wurtzite ZnTe [P63mc] | HSE06+D3 | HSE06 bulk modulus: 54 GPa | elastic shear modulus μ at the HSE06 level: 24 GPa | Young's modulus E from the HSE06 hybrid functional: 63 GPa | mean sound velocity v_m: 2.281 km/s | smallest directional shear modulus: 19.7 GPa [experiment: ZnTe (F-43m): shear modulus 23.5 GPa, Young's modulus 61.1 GPa; ZnTe (cubic ZnS type, F-43m): bulk modulus 51 GPa (mean cation polyhedral modulus, equals crystal's by symmetry)]
TlAgS [Pnma] | HSE06+D3 | HSE06 bulk modulus: 58 GPa | elastic shear modulus μ at the HSE06 level: 18 GPa | Young's modulus E from the HSE06 hybrid functional: 49 GPa | mean sound velocity v_m: 1.603 km/s | smallest directional shear modulus: 11.7 GPa